DFT results

Rh₅Cd (space group P4/mmm), uniaxial [110] strain of +2.4%, laterally clamped | HSE06 | electronic DOS in a window of about ±0.2 eV centered on the Fermi energy 0.865 states/eV per atom | E_strained − E_unstrained 8.636 meV/atom | uniaxial tensile stress (negative in compression) 7.868 GPa
Zr6RhNi (space group Pm-3), on the lattice of Nb6RhNi | PBEsol | electronic DOS in a window of about ±0.2 eV centered on the Fermi energy 0.983 states/eV per atom